Computed values

RuSi (ruthenium monosilicide) (space group Pm-3m, No. 221), randomly located silicon vacancy defects (V_Si), Si-site fraction 6%, overall site fraction 2.8/100, no phonons, direction-averaged | LDA + Kubo-Greenwood on PBEsol geometries (remark: not checked against measurements; the extrapolation to zero broadening is over 20% unsure; may be somewhat high, as the method gives the perfect crystal a resistivity too) | residual electrical resistivity 10.3 μΩ-cm | residual electrical resistivity normalized by defect concentration 3.6 μΩ cm per % of sites
amorphous phase of ScAl, melt-quenched, static structure | PBEsol + Kubo-Greenwood (remark: the same calculation in r2SCAN missed its lab check on glasses; not fully relaxed; a learned potential made the glass) | ρ0 177 μΩ-cm
Mo2N (space group I41/amd), randomly placed Si atoms on Mo sites, 3.1 per 100 lattice sites, or 5% of the Mo sites, atoms at rest, averaged over directions | r2SCAN + Kubo-Greenwood on PBEsol geometries (remark: not checked against measurements; the perfect host distorts too; even the perfect host changes shape in PBEsol, so it may not keep this structure) | residual electrical resistivity 79.7 μΩ-cm | residual electrical resistivity normalized by defect concentration 26 μΩ cm per % of sites
Ta2N (tantalum heminitride) (space group P-3m1, No. 164), randomly located tantalum vacancy defects (V_Ta), Ta-site fraction 18%, overall site fraction 12.1/100, no phonons, direction-averaged | PBEsol + Kubo-Greenwood (remark: not checked against measurements) | residual electrical resistivity 221 μΩ-cm | residual electrical resistivity normalized by defect concentration 18 μΩ cm per % of sites
TiSi2 (titanium disilicide) (space group Cmcm, No. 63), randomly located silicon vacancy defects (V_Si), Si-site fraction 18%, overall site fraction 12.1/100, no phonons, direction-averaged | r2SCAN + Kubo-Greenwood on PBEsol geometries (remark: not checked against measurements) | residual electrical resistivity 173 μΩ-cm | residual electrical resistivity normalized by defect concentration 14 μΩ cm per % of sites
amorphous phase of Cu80N20, melt-quenched, static structure | r2SCAN + Kubo-Greenwood on PBEsol geometries (remark: this method missed its lab check on glasses; some light atoms bonded to each other; partly a metal with trapped N2 molecules; its elements have begun to separate, so it may depend on the cell's size; not fully relaxed; a learned potential made the glass) | ρ0 213 μΩ-cm
TaSi2 (tantalum disilicide) (space group P6222, No. 180), anti-site disordering, direction-averaged, atomic motion neglected, long-range order 0.90, ordered limit 1, random limit 0 | LDA + Kubo-Greenwood on PBEsol geometries (remark: not checked against measurements) | residual electrical resistivity 138 μΩ-cm
Mo3Si (trimolybdenum silicide) (space group Pm-3n, No. 223), silicon atoms randomly occupying molybdenum lattice sites, Mo-site fraction 16%, overall site fraction 12.0/100, no phonons, direction-averaged | LDA + Kubo-Greenwood on PBEsol geometries (remark: not checked against measurements) | residual electrical resistivity 117 μΩ-cm | residual electrical resistivity normalized by defect concentration 9.8 μΩ cm per % of sites
ZrSi2 (space group Cmcm), randomly placed Zr vacancies, 11.8 per 100 lattice sites, or 35% of the Zr sites, atoms at rest, averaged over directions | LDA + Kubo-Greenwood on PBEsol geometries (remark: not checked against measurements; many defects may have changed form on relaxing; a cell changed shape, which a film might not allow) | residual electrical resistivity 155 μΩ-cm | residual electrical resistivity normalized by defect concentration 13 μΩ cm per % of sites
HfSi (hafnium monosilicide) (space group Pnma, No. 62), hafnium atoms randomly occupying silicon lattice sites, Si-site fraction 12%, overall site fraction 6.2/100, no phonons, direction-averaged | LDA + Kubo-Greenwood on PBEsol geometries (remark: not checked against measurements; spin-orbit coupling, which is left out, would probably raise it) | residual electrical resistivity 168 μΩ-cm | residual electrical resistivity normalized by defect concentration 27 μΩ cm per % of sites
NiSi2 (nickel disilicide) (space group Fm-3m, No. 225), randomly located silicon vacancy defects (V_Si), Si-site fraction 9%, overall site fraction 5.8/100, no phonons, direction-averaged | r2SCAN + Kubo-Greenwood on PBEsol geometries (remark: not checked against measurements) | residual electrical resistivity 80.2 μΩ-cm | residual electrical resistivity normalized by defect concentration 14 μΩ cm per % of sites
IrSi (iridium monosilicide) (space group Pnma, No. 62), randomly distributed O interstitials, concentration of 12.0 per 100 host sites, no thermal vibrations, isotropic average | PBEsol + Kubo-Greenwood (remark: not checked against measurements; the true value may be far higher, owing to localization; part may come from the host's own distortion; a cell changed shape, which a film might not allow) | residual electrical resistivity 422 μΩ-cm | residual electrical resistivity normalized by defect concentration 35 μΩ cm per % of sites
VSi2 (space group P6222), randomly placed Si vacancies, 12.2 per 100 lattice sites, or 18% of the Si sites, atoms at rest, averaged over directions | r2SCAN + Kubo-Greenwood on PBEsol geometries (remark: not checked against measurements; the host has few or slow carriers, so it may be off severalfold; the lattice partly rebuilt itself on relaxing; a cell changed shape, which a film might not allow) | residual electrical resistivity 215 μΩ-cm | residual electrical resistivity normalized by defect concentration 18 μΩ cm per % of sites
LuAl3 (space group Pm-3m, No. 221), lutetium atoms randomly occupying aluminum lattice sites, Al-site fraction 8%, overall site fraction 5.8/100, no phonons, direction-averaged | r2SCAN + Kubo-Greenwood on PBEsol geometries (remark: not checked against measurements) | residual electrical resistivity 71.1 μΩ-cm | residual electrical resistivity normalized by defect concentration 12 μΩ cm per % of sites
Co (cobalt metal) (space group P63/mmc, No. 194), silicon atoms randomly occupying cobalt lattice sites, concentration of 12.0 per 100 lattice sites, magnetic moments initialized parallel, no lattice vibrations, isotropic average, spin-up and spin-down channels conducting in parallel | r2SCAN + Kubo-Greenwood on PBEsol geometries (remark: not checked against measurements; spin mixing could raise it; this functional tends to overestimate metals' moments) | residual electrical resistivity 54.6 μΩ-cm | residual electrical resistivity normalized by defect concentration 4.6 μΩ cm per % of sites
CuAl2 (space group I4/mcm), randomly placed Al atoms on Cu sites, 6.2 per 100 lattice sites, or 19% of the Cu sites, atoms at rest, averaged over directions | r2SCAN + Kubo-Greenwood on PBEsol geometries (remark: not checked against measurements; the extrapolation to zero broadening is over 20% unsure; may be somewhat high, as the method gives the perfect crystal a resistivity too) | residual electrical resistivity 5.1 μΩ-cm | residual electrical resistivity normalized by defect concentration 0.82 μΩ cm per % of sites
amorphous phase of W65C35, melt-quenched, static structure | PBEsol + Kubo-Greenwood (remark: the same calculation in r2SCAN missed its lab check on glasses; some light atoms bonded to each other; a learned potential made the glass) | ρ0 149 μΩ-cm
HfN (hafnium mononitride) (space group Fm-3m, No. 225), silicon atoms randomly occupying hafnium lattice sites, Hf-site fraction 24%, overall site fraction 12.0/100, no phonons, direction-averaged | LDA + Kubo-Greenwood on PBEsol geometries (remark: not checked against measurements; the lattice partly rebuilt itself on relaxing; not fully relaxed) | residual electrical resistivity 167 μΩ-cm | residual electrical resistivity normalized by defect concentration 14 μΩ cm per % of sites
Al3Nb (niobium trialuminide) (space group I4/mmm, No. 139), randomly located niobium vacancy defects (V_Nb), D0_22 phase, defects on 25% of Nb sites, or 6.2 per 100 total sites, no lattice vibrations, isotropic average | r2SCAN + Kubo-Greenwood on PBEsol geometries (remark: not checked against measurements; the true value may be far higher, owing to localization; the host has few or slow carriers, so it may be off severalfold) | residual electrical resistivity 357 μΩ-cm | residual electrical resistivity normalized by defect concentration 57 μΩ cm per % of sites
Al3Sc (scandium trialuminide) (space group Pm-3m, No. 221), anti-site disordering, direction-averaged, atomic motion neglected, long-range order 0.74, ordered limit 1, random limit 0 | PBEsol + Kubo-Greenwood (remark: not checked against measurements) | residual electrical resistivity 89.0 μΩ-cm
CoSi2 (space group Fm-3m), randomly placed Co vacancies, 2.9 per 100 lattice sites, or 9% of the Co sites, atoms at rest, averaged over directions | PBEsol + Kubo-Greenwood (remark: not checked against measurements) | residual electrical resistivity 25.5 μΩ-cm | residual electrical resistivity normalized by defect concentration 8.8 μΩ cm per % of sites
Ni2Si (dinickel silicide) (space group Pnma, No. 62), silicon atoms randomly occupying nickel lattice sites, Ni-site fraction 9%, overall site fraction 6.2/100, no phonons, direction-averaged | r2SCAN + Kubo-Greenwood on PBEsol geometries (remark: not checked against measurements) | residual electrical resistivity 72.6 μΩ-cm | residual electrical resistivity normalized by defect concentration 12 μΩ cm per % of sites
AlMo3 (space group Pm-3n, No. 223), anti-site disordering, direction-averaged, atomic motion neglected, long-range order 0.50, ordered limit 1, random limit 0 | PBEsol + Kubo-Greenwood (remark: not checked against measurements) | residual electrical resistivity 106 μΩ-cm
TaC (tantalum monocarbide) (space group Fm-3m, No. 225), hydrogen atoms randomly occupying carbon lattice sites, C-site fraction 6%, overall site fraction 2.9/100, no phonons, direction-averaged | LDA + Kubo-Greenwood on PBEsol geometries (remark: not checked against measurements) | residual electrical resistivity 32.7 μΩ-cm | residual electrical resistivity normalized by defect concentration 11 μΩ cm per % of sites